* amorphous InGaZnO₄, O atom (bonded to 2 In, 1 Ga and 1 Zn; to 1 In, 1 Ga and 1 Zn without the defect; 3.63 Å from the defect) at an O vacancy (charge +2; the missing O was bonded to 1 In and 3 Zn; nearest metals Zn at 2.0 Å, In at 2.2 Å, Zn at 2.4 Å, Zn at 2.7 Å and Zn at 3.3 Å): DFT-r2SCAN (remark: such values missed their lab check; a learned potential made the glass; includes a lasting rearrangement of the glass) quadrupole coupling C_Q of ¹⁷O -3.15 MHz, field-gradient asymmetry η 0.27